Calculated properties

| formula | space group | case | functional | mean transverse strain [%] |
|---|---|---|---|---|
| Ti3SeS2 | P-6m2 | -0.5% uniaxial strain along [0001] | GGA-PBE | 0.149 |